crystal & space group & system & theory & remark & result \\
\hline
Fe & Im-3m, cubic & cleavage through a sheet of Si on Fe sites in the (100) plane, 1 Si per 4 primitive in-plane unit cells (planar density 3.22 × 10¹⁴ cm⁻²), electrically neutral cell, fracture plane between layers initially 1.39 Å apart & RPBE on rescaled PBEsol geometries & not checked against measurements & rigid ΔW_sep per Si atom (doped minus pure crystal) -0.34 eV; critical cleavage stress σc for rigid separation, estimated at the PBEsol peak-stress opening 29.6 GPa; relative shift of the maximum traction from the pure-crystal value, estimated at the opening of maximum traction in PBEsol -2.0 % \\
NbP & I4_1md, tetragonal & free-standing 1.09 nm thick (112) film, thickness: 10 atomic layers, non-equivalent faces, top termination: Nb, top-side adsorbate: N (ordered, 3.4 atoms/nm²), T = 300 K, J ∥ [11-1] & PBEsol on rescaled r2SCAN geometries & not checked against measurements; functionals differ widely on its moments; very sensitive to the Fermi level & ballistic conductance per unit width for a Fermi level shift of -0.2 eV 1.53 G₀/nm; ballistic conductance per unit width for a Fermi level shift of -0.1 eV 2.03 G₀/nm; ballistic conductance per unit width for a Fermi level shift of +0.1 eV 2.99 G₀/nm; ballistic conductance per unit width for a Fermi level shift of +0.2 eV 3.22 G₀/nm \\
amorphous oxide with a metal composition of In:Ga:Zn = 2:1:3 & - & In atom (bonded to 5 O at 2.08 to 2.21 Å), undefected host, quenched structure no. 7 & r2SCAN with semicore states & such values missed their lab check, which had only other elements; a learned potential made the glass & C_Q(¹¹⁵In) 243 MHz \\
MoCp2Cl2 adsorbed on Mo(110) precovered with 9.1 O per nm² & - & in-plane cell area 1.75 nm² & RPBE//rev-vdW-DF2 & the same calculation in rev-vdW-DF2 missed its lab check on clean surfaces & Ead (negative = bound) -0.50 eV \\
zinc-blende InP & F-43m & P on In's site, charge +1, spin 1/2, about C3v symmetry, nucleus: In with 4 P at 2.54 to 2.61 Å, 6.44 Å from the atom with the most spin, mean of 3 alike & r2SCAN on HSE06 geometries & its structure isn't quite that of the measured centre & Voronoi spin population of the atom 0.014 electrons \\
Y- and P-codoped o-Hf0.5Zr0.5O2 (Pca2₁), Y at 6.25% and P at 6.25% of the cation sublattice & - & fully relaxed, single Hf14Zr14Y2P2O64 SQS & HSE06 & not checked against measurements & a lattice parameter 5.306 Å; lattice constant b 5.061 Å; cell length c 5.099 Å \\
wurtzite AlN & P6_3mc, hexagonal & pair made of a Ca-for-Al substitution and an O-for-N substitution, in the q = 0 charge state & r²SCAN & - & mean Bader charge per atom for 2 N atoms lying 3.5 Å from the defect center -2.40 e; mean Bader charge per atom for 2 N atoms lying 3.8 Å from the defect center -2.40 e; Bader charge of one Al atom 4.2 Å from the defect center 2.40 e \\
Sc in place of Al paired with a vacancy of N at the 180° domain wall on (21-30) in wurtzite AlN & - & an IDB* with a kink every 2½ cells, whose step moves those kinks, charge +1, defect at (0.333, 0.667, 0) and (-0.333, 0.333, 0) of the non-polar parent's cell, one defect per 123 Å² of wall & PBEsol on r2SCAN+rVV10 geometries & not checked against measurements; uncorrected for its images' field, which can attract the wall & ΔE_barrier for the DW to pass the defect, overall, easier direction 1.748 eV; overall migration barrier of the domain wall past the defect in the harder direction 1.786 eV \\
PCl3/monoclinic HfO2(-111) adsorption system, bare surface & - & undissociated, 0.76 molecules/nm² & r2SCAN+rVV10 & at best metastable, as a reacted form is lower in r2SCAN+rVV10 & shortest bond length between an Cl atom of the adsorbate and an Hf atom of the surface 2.65 Å; shortest bond length between an P atom of the adsorbate and an O atom of the surface 1.70 Å; largest P-Cl bond length change upon adsorption 0.242 Å \\
non-crystalline Ga-Zn oxide of metal composition Ga:Zn = 1:2 & - & Zn atom (neighbours O at 1.95, 1.98 and 2.03 Å; H at 1.63 Å; nearest metal Zn at 3.07 Å; 1.63 Å from the defect) at an O vacancy holding one H (charge -1; as H on metal; the missing O was bonded to 1 Ga and 3 Zn; nearest metals Zn at 1.8 Å, Zn at 1.9 Å, Ga at 2.3 Å, Zn at 2.4 Å and Zn at 3.3 Å) & LAK on r2SCAN geometries & such values missed their lab check; a learned potential made the glass; metals trap two of the electrons, and in HSE06 such forms are almost never as stable as charge +1; includes a lasting rearrangement of the glass; the sign means little, as η is near 1 & electric quadrupole interaction constant C_Q(⁶⁷Zn) 16.0 MHz; EFG asymmetry parameter η 0.91 \\
amorphous InGaZnO4 & - & O vacancy with one H 4.1 Å away (charge 0; as H on metal; the missing O was bonded to 2 In, 1 Ga and 1 Zn; the metals nearest to the vacant site are In at 1.9 Å, In at 2.1 Å, Zn at 2.2 Å, Ga at 3.3 Å and Ga at 3.4 Å) & HSE06 & not checked against measurements; a learned potential made the glass; it may ionize in a larger cell & relative energy E_rel (zero at the mean of the two neighboring charge states, positive for a never-stable form) 0.79 eV \\
•As≡Ga3 dangling bond with an added F, near the interface of HfO2 on GaAs(110) & - & 0.9 Å into the GaAs from interface 1, its upper (110) face against HfO2 & TASK & one site in one model; one charge is only metastable; a lower structure may be missing; the passivant doesn't stay bonded at the defect; the defect moves or rebonds away from this site; the same calculation in HSE06 missed its lab check & E(-1/-2) − EV, with EV of GaAs -0.37 eV \\